[transition-state theory on r2SCAN+rVV10] amorphous Ta₂O₅ with 4.7 OH/nm², reaction O-H* + Ru(EtCp)2 → O-Ru(EtCp)* + EtCpH (Ru(EtCp)2 = bis(ethylcyclopentadienyl)ruthenium) at a full inhibitor layer of acetic acid (bound by AcOH + OH* → C2H3O2* + H2O; 3.9 per nm²), less one molecule per cell,, 1.27 nm² cell, gas at 10 Pa (remark: not checked against measurements; one patch of a glass that a learned potential made; other bonds change too; the slab has a lower form; with estimated vibrations): Arrhenius desorption energy E_des of the gaseous product, T = 250 °C = 1.14 eV, log10 of the frequency factor for desorption of the gaseous product in s⁻¹ at 250 °C = 19.6, log10 of the desorption rate constant of the gaseous product in s⁻¹ at 250 °C = 8.7
[transition-state theory on r2SCAN+rVV10] amorphous Si₃N₄ with 4.3 NH₂ and 4.3 NH per 100 Å² of surface, reaction [CH3O3S]* + Ru(tmm)(CO)3 → [CH3O3S]Ru(tmm)(CO)2* + CO (Ru(tmm)(CO)3 = tricarbonyl(trimethylenemethane)ruthenium) at a full inhibitor layer of methanesulfonic acid (bound by MeSO3H + NH2* → CH3SO3* + NH3; 3.4 per nm²), 1.16 nm² cell, gas at 10 Pa (remark: not checked against measurements; its edge-sharing tetrahedra may be unusually reactive; one patch of a glass that a learned potential made; the slab has a lower form; with estimated vibrations): Arrhenius desorption energy E_des of the gaseous product, T = 250 °C = 0.13 eV, log10 of the frequency factor for desorption of the gaseous product in s⁻¹ at 250 °C = 13.6, log10 of the desorption rate constant of the gaseous product in s⁻¹ at 250 °C = 12.3
[transition-state theory on r2SCAN+rVV10] amorphous Al₂O₃ with 7.2 OH/nm², reaction O-H* + InCp → O-In* + CpH (InCp = (cyclopentadienyl)indium), 1.11 nm² cell, gas at 10 Pa (remark: not checked against measurements; one patch of a glass that a learned potential made; the slab has a lower form): Arrhenius desorption energy E_des of the gaseous product, T = 250 °C = 0.44 eV, log10 of the frequency factor for desorption of the gaseous product in s⁻¹ at 250 °C = 16.3, log10 of the desorption rate constant of the gaseous product in s⁻¹ at 250 °C = 12.1
[transition-state theory on r2SCAN+rVV10] amorphous SiO₂ with 4.1 OH/nm², reaction O-H* + HfCp(NMe2)3 → O-Hf(C5H5)(NMe2)2* + HNMe2 (HfCp(NMe2)3 = (cyclopentadienyl)tris(dimethylamido)hafnium) at a full inhibitor layer of 1,2,4-triazole (bound by triazole + OH* → C2H2N3* + H2O; 3.4 per nm²), less one molecule per cell,, 1.45 nm² cell, gas at 10 Pa (remark: not checked against measurements; one patch of a glass that a learned potential made; the slab has a lower form; with estimated vibrations): Arrhenius desorption energy E_des of the gaseous product, T = 250 °C = 0.70 eV, log10 of the frequency factor for desorption of the gaseous product in s⁻¹ at 250 °C = 19.1, log10 of the desorption rate constant of the gaseous product in s⁻¹ at 250 °C = 12.4
[transition-state theory on optB88-vdW//r2SCAN+rVV10] bare TiN(100), reaction [CH3O]* + Ru(tmm)(CO)3 → [CH3O]Ru(tmm)(CO)2* + CO (Ru(tmm)(CO)3 = tricarbonyl(trimethylenemethane)ruthenium) at a full inhibitor layer of trimethoxy(propyl)silane (bound by Si(nPr)(OMe)3 → SiC5H13O2* + CH3O*; 1.7 per nm²), less one molecule per cell,, 1.78 nm² cell, gas at 10 Pa (remark: not checked against measurements; with estimated vibrations): Arrhenius desorption energy E_des of the gaseous product, T = 250 °C = 0.34 eV, log10 of the desorption rate constant of the gaseous product in s⁻¹ at 250 °C = 12.5
[transition-state theory on HSE06-D3(BJ)//r2SCAN+rVV10] amorphous WO₃ with an OH density of 4.1 nm⁻², as a model of native W oxide, reaction O-H* + MoCl5 → O-MoCl4* + HCl, 1.46 nm² cell, gas at 10 Pa (remark: not checked against measurements; one patch of a glass that a learned potential made): Arrhenius desorption energy E_des of the gaseous product, T = 250 °C = 0.33 eV, log10 of the desorption rate constant of the gaseous product in s⁻¹ at 250 °C = 11.7
[transition-state theory on rev-vdW-DF2//r2SCAN+rVV10] amorphous HfO₂ with 6.7 OH/nm², reaction O-H* + Ru(EtCp)2 → O-Ru(EtCp)* + EtCpH (Ru(EtCp)2 = bis(ethylcyclopentadienyl)ruthenium) at a full inhibitor layer of acetic acid (bound by AcOH + OH* → C2H3O2* + H2O; 6.7 per nm²), less one molecule per cell,, 1.19 nm² cell, gas at 10 Pa (remark: not checked against measurements; a surface atom is drawn up, over an unknown barrier; one patch of a glass that a learned potential made; other bonds change too; with estimated vibrations): Arrhenius desorption energy E_des of the gaseous product, T = 250 °C = 1.00 eV, log10 of the desorption rate constant of the gaseous product in s⁻¹ at 250 °C = 9.1
[transition-state theory on rev-vdW-DF2//r2SCAN+rVV10] hydroxylated monoclinic ZrO₂ (1̄11) surface with a bridging OH density of 4.5 nm⁻², reaction [C4H11O3P]* + Ru(tmm)(CO)3 → [C4H11O3P]Ru(tmm)(CO)2* + CO (Ru(tmm)(CO)3 = tricarbonyl(trimethylenemethane)ruthenium) at a full inhibitor layer of butylphosphonic acid (bound by BuPO3H2 + OH* → PC4H10O3* + H2O; 4.5 per nm²), less one molecule per cell,, 1.33 nm² cell, gas at 10 Pa (remark: not checked against measurements; the reference layer relaxed to a lower form; with estimated vibrations): Arrhenius desorption energy E_des of the gaseous product, T = 250 °C = 0.20 eV, log10 of the desorption rate constant of the gaseous product in s⁻¹ at 250 °C = 10.1